{"compound": "GaAlS3", "space_group": "Cmc21", "system": "(010) surface", "method": "HSE06, with the vacuum from r2SCAN+rVV10", "HSE06 E_vac − E_VBM at the most stable surface [eV]": 6.96, "electron affinity (EA) from the HSE06 hybrid functional [eV]": 3.56}
{"compound": "Tl3SbS4", "space_group": "I-43m", "system": "(100) surface", "method": "HSE06, with the vacuum from r2SCAN+rVV10", "HSE06 E_vac − E_VBM at the most stable surface [eV]": 5.89, "electron affinity (EA) from the HSE06 hybrid functional [eV]": 4.03}
{"compound": "TiO2", "space_group": "P4/nmm", "system": "(210) surface", "method": "HSE06, with the vacuum from r2SCAN+rVV10", "HSE06 E_vac − E_VBM at the most stable surface [eV]": 9.23, "electron affinity (EA) from the HSE06 hybrid functional [eV]": 6.28, "experiment": "TiO2 (phase not stated): ionisation energy = 7.3 eV; TiO2 (rutile, P42/mnm): electron affinity = 4 eV (single crystal, vacuum-reduced n-type, derived using Au work function 4.9 eV, Au Schottky barrier height)"}
{"compound": "BaWS₄", "space_group": "I4̄, no. 82", "system": "(1 0 0) surface", "method": "HSE06, with the vacuum from r2SCAN+rVV10", "HSE06 E_vac − E_VBM at the most stable surface [eV]": 6.69, "electron affinity (EA) from the HSE06 hybrid functional [eV]": 4.27}
{"compound": "defect chalcopyrite cadmium thiogallate", "space_group": "I4̄, no. 82", "system": "(1 0 0) surface", "method": "HSE06, with the vacuum from r2SCAN+rVV10", "HSE06 E_vac − E_VBM at the most stable surface [eV]": 7.91, "electron affinity (EA) from the HSE06 hybrid functional [eV]": 4.54}
{"compound": "matlockite-type bismuth oxyiodide", "system": "(0 0 1) surface", "method": "HSE06, with the vacuum from r2SCAN+rVV10", "HSE06 E_vac − E_VBM at the most stable surface [eV]": 6.85, "electron affinity (EA) from the HSE06 hybrid functional [eV]": 4.42}
{"compound": "InGaS3", "space_group": "Cmc21", "system": "(010) surface", "method": "HSE06, with the vacuum from r2SCAN+rVV10", "HSE06 E_vac − E_VBM at the most stable surface [eV]": 7.24, "electron affinity (EA) from the HSE06 hybrid functional [eV]": 4.37}